First-principles data

At the DFT (r2SCAN) level, Cu2 Gd1 Zn3 in P6/mmm shows a colour CIELAB (L*) of 81, a colour CIELAB (a*) of -1, a colour CIELAB (b*) of 19 and a colour CIELAB (C*) of 19.
At the DFT (r2SCAN) level, N1 O1 Sn2 Ti6 in C2/m shows a mean Bader basin volume (Ti) of 11.6 Å³, a mean Bader basin volume (Sn) of 27.8 Å³, a mean Bader basin volume (O) of 10.7 Å³ and a mean Bader basin volume (N) of 11.8 Å³.
According to r²SCAN+rVV10, Ca1 Cl6 Ge1 Mg1 in P4₂nm has a distance to the next valence band of 0.00 eV.
At the DFT (r2SCAN) level, Co2 Cr1 Ir1 in Cmcm shows a magnetisation of 0.23 T and a spin polarisation at Fermi level of -46 %.